ZnCuTiMg (space group F-43m), at 15 GPa / DFT (r2SCAN) / density of states within about 0.2 eV of the Fermi level: 0.455 states/eV per atom / mean Fermi velocity: 4.697 10⁵ m/s